Computed values

- W3Al5 (Pmmm): LAK density of states within about 0.2 eV of the Fermi energy 0.450 states/eV per atom
- rhombohedral SnNi3PbS2 (R-3m): LDA density of states within about 0.2 eV of the Fermi energy 0.522 states/eV per atom
- hexagonal SnNiLaH2 (P63/mmc), [0001] axis strained uniaxially by +1.5%: r2SCAN density of states within about 0.2 eV of the Fermi energy 0.342 states/eV per atom, strain-induced change in total energy 0.964 meV/atom, uniaxial normal stress (compression negative) 1.263 GPa
- rhombohedral PtCoFe2 (R3m): BLYP density of states within about 0.2 eV of the Fermi energy 0.880 states/eV per atom, average band velocity magnitude at EF 3.097 10⁵ m/s, spin polarization near EF -60.83 %, highest spin magnetic moment among all atomic sites 2.832 Bohr magnetons
- cubic ordered Ta0.5Nb0.5W (F-43m), 6 GPa: PBEsol density of states within about 0.2 eV of the Fermi energy 0.627 states/eV per atom, average band velocity magnitude at EF 7.454 10⁵ m/s
- CoPtNi2 (P2/m): r²SCAN+rVV10 density of states within about 0.2 eV of the Fermi energy 0.786 states/eV per atom, average band velocity magnitude at EF 3.373 10⁵ m/s, spin polarization near EF -60.08 %, highest spin magnetic moment among all atomic sites 2.023 Bohr magnetons
- Ti2SiGe (Pmmm), +1.12% shear strain between [001] and [010]: r2SCAN density of states within about 0.2 eV of the Fermi energy 0.531 states/eV per atom, strain-induced change in total energy -0.127 meV/atom, shear stress component -0.211 GPa
- NbTiSiGe (Pmmm), at 5 GPa: PBEsol density of states within about 0.2 eV of the Fermi energy 0.581 states/eV per atom, average band velocity magnitude at EF 4.704 10⁵ m/s
- monoclinic NiCoFe2 (P2/m), [010] axis strained uniaxially by -2%: LDA density of states within about 0.2 eV of the Fermi energy 0.963 states/eV per atom, average band velocity magnitude at EF 2.828 10⁵ m/s, spin polarization near EF -67.54 %, highest spin magnetic moment among all atomic sites 2.689 Bohr magnetons
- ordered GeSTe0.75Se0.25, freestanding sheet: LDA density of states within about 0.2 eV of the Fermi energy 0.491 states/eV per atom
- monoclinic GaInNAs (Cm): revPBE+D3(BJ) (remark: doubtful) density of states within about 0.2 eV of the Fermi energy 0.343 states/eV per atom
- tetragonal CuPtCo (I4mm): PBE density of states within about 0.2 eV of the Fermi energy 0.937 states/eV per atom, average band velocity magnitude at EF 3.282 10⁵ m/s, spin polarization near EF -61.82 %, highest spin magnetic moment among all atomic sites 1.829 Bohr magnetons, free-carrier plasma energy averaged over all directions 5.981 eV, in-plane Drude plasma frequency 6.167 eV